Calculated properties

compound; functional; remark; relative energy of substitutional Mn, referenced to the most stable Mn state there [eV]; ΔE(Mn_Rh–V_Rh) vs. the lowest-energy Mn configuration there [eV]; relative energy of the Mn interstitial or interstitialcy, referenced to the most stable Mn state there [eV]
Mn diffusion along the Σ11 symmetric tilt grain boundary of fcc Rh with boundary plane (113) and tilt axis [1-10]; PBEsol; the same calculation in r2SCAN missed its lab check; 0.00; 1.76; 2.41